Computed values

| Formula | System | Method | Integrated spin magnetization in the atom's Voronoi volume [electrons] |
|---|---|---|---|
| monoclinic HfO2 | complex of an indium-on-hafnium substitution and a tantalum-on-hafnium substitution (In_Hf–Ta_Hf), charge -1, spin 1/2, about C1 symmetry, nucleus: Hf with 7 O at 2.05 to 2.25 Å, 3.43 Å from the atom with the most spin | DD-PBE0 on HSE06 geometries | 0.008 |